Simulation summary

When Co on Si's site in 4H-SiC in P63mc (on the hexagonal site of Si, net spin 1 μB at charge 0 and 2 μB at charge -1, in a metastable form at charge -1) is calculated with DFT-HSE06 (remark: such values missed their lab check), the free-to-bound emission linewidth at 0 K (electron capture in charge state 0) is 0.39 eV and the emission FWHM at 0 K for hole capture in charge state -1 is 0.36 eV.
When a vacancy of O in monoclinic HfO2 in P21/c (on the O site with 4 Hf neighbours at a mean 2.20 Å, net spin 0 μB at charge 0 and 1 μB at charge -1) is calculated with DD-r²SCAN (remark: the host also self-traps holes; such values missed their lab check), the emission FWHM at 0 K for hole capture in charge state -1 is 0.47 eV.
We ran HISS on Ru on Ga's site in zinc-blende GaAs in F-43m (net spin 1 μB at charge 0 and 2 μB at charge -1) (remark: the spin is unsure; such values missed their lab check) and found that its free-to-bound emission linewidth at 0 K (electron capture in charge state 0) is 0.13 eV and its emission FWHM at 0 K for hole capture in charge state -1 is 0.13 eV.
We ran HISS on iridium in an interstitial position in α-quartz silica (net spin moment: 0 μB for charge -1, 1 μB for charge -2, metastable defect configuration for charge -1) (remark: such values missed their lab check) and found that its emission FWHM at 0 K for hole capture in charge state -2 is 0.57 eV.
We ran DD-r²SCAN on Se on Si's site next to a vacancy of Si in diamond cubic Si in Fd-3m (net spin 2 μB at charge 0 and 1 μB at charge -1) (remark: the spin is unsure; such values missed their lab check) and found that its emission FWHM at 0 K for hole capture in charge state -1 is 0.14 eV.
We ran DD-r²SCAN on rhodium replacing silicon in β-silicon nitride (net spin moment: 1 μB for charge 0, 2 μB for charge -1) (remark: such values missed their lab check) and found that its free-to-bound emission linewidth at 0 K (electron capture in charge state 0) is 0.52 eV and its emission FWHM at 0 K for hole capture in charge state -1 is 0.49 eV.
We ran DFT-HSE06 on Si on N's site in wurtzite AlN in P63mc (net spin 1 μB at charge 0 and 0 μB at charge -1) (remark: such values missed their lab check) and found that its free-to-bound emission linewidth at 0 K (electron capture in charge state 0) is 0.51 eV and its emission FWHM at 0 K for hole capture in charge state -1 is 0.49 eV.
We ran DFT-HSE06 on Cu on C's site in C in Fd-3m (net spin 2 μB at charge -1 and 1 μB at charge -2) (remark: such values missed their lab check) and found that its emission FWHM at 0 K for hole capture in charge state -2 is 0.20 eV.
We ran DD-r²SCAN on a vacancy of N next to interstitial H in wurtzite GaN in P63mc (net spin 1 μB at charge +1 and 0 μB at charge 0) (remark: one charge is never the lowest (negative U); such values missed their lab check) and found that its emission FWHM at 0 K for hole capture in charge state 0 is 0.45 eV.
We ran HISS on Se on O's site in alpha-Al2O3 in R-3c (net spin 1 μB at charge +5 and 0 μB at charge +4) (remark: it has rearranged away from the named sites; an unsure charge correction; such values missed their lab check) and found that its free-to-bound emission linewidth at 0 K (electron capture in charge state +5) is 0.60 eV.
When arsenic replacing oxygen in monoclinic gallium oxide (O site, CN = 3 (Ga), d_avg = 1.87 Å, M = 1 μB (q = +2), 0 μB (q = +1), metastable at q = +2) is calculated with DFT-HSE06 (remark: one charge is never the lowest (negative U); such values missed their lab check), the free-to-bound emission linewidth at 0 K (electron capture in charge state +2) is 0.55 eV.
When iridium replacing gallium in IGZO in P2/m, #10 (cation-ordered structure, total magnetic moment 1 μB for q = +3 and 0 μB for q = +2) is calculated with DFT-HSE06 (remark: such values missed their lab check), the free-to-bound emission linewidth at 0 K (electron capture in charge state +3) is 0.46 eV.